formula & space group & case & theory & average Pd 3d5/2 core-electron binding energy (CEBE) in the core-hole approach [eV] & site-to-site spread in Pd 3d5/2 binding energy (max − min) [eV] \\
\hline
LaPdSi3 & I4mm & element: Pd & r2SCAN, with a core hole & 337.64 & 0.00 \\